{"compound": "C14H14O3", "space_group": "P2_1", "method": "r²SCAN+rVV10 shifted to the HSE06 gap", "direct optical absorption onset E_onset at 1 μm⁻¹ [eV]": 3.90, "computed absorption threshold measured from the band-gap energy [eV]": 0.09, "direct optical absorption onset E_onset at 10 μm⁻¹ [eV]": 3.90, "absorption coefficient at 589 nm from direct transitions [per μm]": 0.00, "theoretical maximum power conversion efficiency of a 0.5 μm thick solar cell from direct absorption [%]": 0.1}
{"compound": "Ga6YZr2", "space_group": "P6/mmm", "method": "r2SCAN meta-GGA", "interband ε_2 at 3 eV": 17, "interband ε_2 at 5 eV": 13}
{"compound": "Au2O(TeO3)2", "space_group": "Pba2", "method": "r²SCAN+rVV10", "CB effective mass m_n* within the layers [m0]": 0.73, "conduction-band density-of-states effective mass [m0]": 0.88, "effective density of states for electrons at T = 300 K [per cm³]": 2.1e+19, "CB1–CB2 separation [eV]": 0.44, "hole mass [m0]": 3.8, "in-plane m_h* [m0]": 4.4}
{"compound": "AsCsO8P2", "space_group": "P-3", "method": "r2SCAN meta-GGA", "volume [Å³/atom]": 14.6}
{"compound": "Br3ClH2Sc2", "space_group": "P3m1", "method": "r²SCAN+rVV10", "conduction-band density-of-states effective mass [m0]": 8.0, "effective density of states for electrons at T = 300 K [per cm³]": 5.6e+20, "CB1–CB2 separation [eV]": 0.00, "hole mass [m0]": 1.4, "hole DOS mass m_dh [m0]": 2.1, "effective density of states in the valence band at 300 K [per cm³]": 7.6e+19}
{"compound": "Sb2SeTe3Y6", "space_group": "C2/m", "method": "r²SCAN+rVV10", "density of states at the Fermi level with spin-orbit coupling [per eV per atom]": 0.37}
{"compound": "AlSi2Y3", "space_group": "Pnma", "method": "r2SCAN meta-GGA", "avg. Bader vol. (Y) [Å^3]": 17.9, "avg. Bader vol. (Al) [Å^3]": 16.1, "avg. Bader vol. (Si) [Å^3]": 34.3}
{"compound": "Be2Mn3Si4", "space_group": "C2/c", "method": "r2SCAN meta-GGA", "distance between the nearest beryllium and silicon atoms [Å]": 2.25, "distance between the nearest manganese and beryllium atoms [Å]": 2.29}
{"compound": "NaEuCr2O8", "space_group": "I-4", "method": "r2SCAN meta-GGA", "electron effective mass m* [m0]": 46.00}
{"compound": "N2SbTe2", "space_group": "C2/m", "method": "r²SCAN+rVV10", "mean Bader effective charge Q_B of Sb [e]": 0.65, "mean Bader effective charge Q_B of N [e]": -0.02, "mean Bader effective charge Q_B of Te [e]": -0.31}
{"compound": "O11SrTa2V2", "space_group": "Cm", "method": "r2SCAN meta-GGA", "effective hole mass parallel to b [m0]": 1.6, "a-axis hole mass m_h,a [m0]": 3.4}
{"compound": "β-CsI3Sn", "method": "r²SCAN+rVV10", "mean Bader effective charge Q_B of Cs [e]": 0.85, "mean Bader effective charge Q_B of Sn [e]": 0.97, "mean Bader effective charge Q_B of I [e]": -0.61}
{"compound": "NbMnFeAl", "space_group": "F-43m", "method": "r2SCAN meta-GGA", "volume [Å³/atom]": 14.5}
{"compound": "Ba2Sb2Sr", "space_group": "P4/mbm", "method": "r²SCAN+rVV10", "density of states at the Fermi level with spin-orbit coupling [per eV per atom]": 0.08}
{"compound": "LaRe2Si2", "space_group": "Imma", "method": "r2SCAN meta-GGA", "La-site V_zz [×10²¹ V/m²]": -3.73, "asymmetry parameter of the electric field gradient at La": 0.98, "size of the La NMR quadrupolar coupling C_Q [MHz]": 18.6, "frequency of the uppermost La NQR line [MHz]": 3.57}
{"compound": "K4Np3O12Y", "space_group": "Im-3m", "method": "r²SCAN shifted to the HSE06 gap", "absorption coefficient at 589 nm from direct transitions [per μm]": 0.00, "theoretical maximum power conversion efficiency of a 0.5 μm thick solar cell from direct absorption [%]": 5.5}
{"compound": "ordered Hf0.5Ti0.5O2", "space_group": "I4_1/a", "method": "r2SCAN meta-GGA", "occupation n_5d per Hf atom": 1.6, "centre of gravity of the occupied Hf 5d states with respect to the top of the valence band [eV]": -3.53, "occupation n_3d per Ti atom": 2.0, "centre of gravity of the occupied Ti 3d states with respect to the top of the valence band [eV]": -3.07, "occupation n_2p per O atom": 4.9, "centre of gravity of the occupied O 2p states with respect to the top of the valence band [eV]": -2.46}
{"compound": "P2Rh2Y", "space_group": "P4/nmm", "method": "r2SCAN meta-GGA", "interband ε_2 at 3 eV": 14, "interband ε_2 at 5 eV": 7.7}
{"compound": "ScMg2Zn9", "space_group": "R-3m", "method": "r2SCAN meta-GGA", "Sc-site V_zz [×10²¹ V/m²]": 1.05, "asymmetry parameter of the electric field gradient at Sc": 0.00, "size of the Sc NMR quadrupolar coupling C_Q [MHz]": 5.57, "frequency of the uppermost Sc NQR line [MHz]": 1.19, "Mg-site V_zz [×10²¹ V/m²]": 0.04}
{"compound": "Sr4RhPt", "space_group": "C2/c", "method": "r2SCAN meta-GGA", "enthalpy of formation [eV per atom]": -0.45}
{"compound": "Ca3Ga2Sn2SiO12", "space_group": "I41/acd", "method": "r2SCAN meta-GGA", "distance between the nearest silicon and oxygen atoms [Å]": 1.64, "distance between the nearest gallium and oxygen atoms [Å]": 1.85, "distance between the nearest tin and oxygen atoms [Å]": 2.03, "distance between the nearest calcium and oxygen atoms [Å]": 2.37}
{"compound": "LaNi2Ga4", "space_group": "Pnma", "method": "r2SCAN meta-GGA", "distance between the nearest nickel and gallium atoms [Å]": 2.35, "distance between the nearest lanthanum and gallium atoms [Å]": 3.17}
{"compound": "C15H12S4", "space_group": "P21212", "method": "HSE06 hybrid DFT", "computed minimum direct band gap [eV]": 2.69, "computed band gap with SOC [eV]": 2.57}
{"compound": "MnNiP", "space_group": "Pnma", "method": "r2SCAN meta-GGA", "ρλ product along the least favorable axis [×10⁻¹⁶ Ω m²]": 29.1}
{"compound": "hexagonal BaSe3V", "method": "r2SCAN meta-GGA", "DOS at the Fermi level [per eV per atom]": 0.49}
{"compound": "InSTi2", "space_group": "R3m", "method": "r2SCAN meta-GGA", "interband ε_2 at 3 eV": 13, "interband ε_2 at 5 eV": 9.4}
{"compound": "ZnSnVF6", "space_group": "P-31c", "system": "119Sn Mössbauer spectrum", "method": "r2SCAN meta-GGA", "isomer shift at Sn nuclei (CaSnO3 or SnO2 standard) [mm/s]": 4.60, "quadrupole splitting (QS) at the Sn site [mm/s]": 0.13, "Sn-site V_zz [×10²¹ V/m²]": -1.53, "asymmetry parameter of the electric field gradient at Sn": 0.00}
{"compound": "FeNiPt", "space_group": "Cm", "method": "r2SCAN meta-GGA", "ρλ product along the least favorable axis [×10⁻¹⁶ Ω m²]": 11.4, "spin polarization P of the electric current [%]": 65}
{"compound": "Cl6GeMgRb2", "space_group": "Fm-3m", "method": "HSE06 hybrid DFT", "computed minimum direct band gap [eV]": 4.39, "computed band gap with SOC [eV]": 4.00}
{"compound": "ScWN3", "space_group": "P21/m", "method": "r2SCAN meta-GGA", "single-crystal elastic constant C11 [GPa]": 203, "single-crystal elastic constant C12 [GPa]": 91.0, "single-crystal elastic constant C13 [GPa]": 88.5, "single-crystal elastic constant C22 [GPa]": 264, "single-crystal elastic constant C23 [GPa]": 125, "single-crystal elastic constant C33 [GPa]": 221}
{"compound": "Y2MnPt4Al3", "space_group": "P-4m2", "method": "r2SCAN meta-GGA", "distance between the nearest platinum and aluminum atoms [Å]": 2.45, "distance between the nearest manganese and platinum atoms [Å]": 2.57, "distance between the nearest yttrium and platinum atoms [Å]": 3.13}
{"compound": "Nb2Rh5Zr", "space_group": "Pbam", "method": "r2SCAN meta-GGA", "L*": 80, "CIE 1976 a* coordinate": 2, "yellowness (b*)": -2, "colour coordinate C* (CIELAB)": 3}